{"compound": "m-HfO2", "system": "Ni interstitial defect, charge +3, spin 1/2, about C1 symmetry, nucleus: O with 4 Hf at 2.15 to 2.34 Å and 1 Ni at 2.42 Å, 2.42 Å from the atom with the most spin", "method": "DD-PBE0 on HSE06 geometries", "isotropic part of the ¹⁷O hyperfine tensor [MHz]": -28.0, "oxygen-17 anisotropic hyperfine constant b, defined by A∥ = a + 2b [MHz]": -15.8, "eQV_zz/h at the ¹⁷O nucleus [MHz]": -3.11, "site spin magnetisation (Voronoi-cell integration) [electrons]": 0.089}
{"compound": "low quartz (SiO2)", "system": "C atom occupying an O lattice site next to a C atom occupying a Si lattice site, charge -1, spin 1/2, about C1 symmetry, nucleus: O with 1 C at 1.41 Å and 1 Si at 1.62 Å, 2.45 Å from the atom with the most spin", "method": "PBEsol on HSE06 geometries", "remark": "this charge is never the stable one", "isotropic part of the ¹⁷O hyperfine tensor [MHz]": -23.1, "oxygen-17 anisotropic hyperfine constant b, defined by A∥ = a + 2b [MHz]": -4.43, "eQV_zz/h at the ¹⁷O nucleus [MHz]": -9.45, "site spin magnetisation (Voronoi-cell integration) [electrons]": 0.029}